Calculated properties

When InCuO (space group P-42m) is calculated with r2SCAN, the near-Fermi-level density of states (DOS, window half-width ≈ 0.4 eV) is 0.377 states/eV per atom.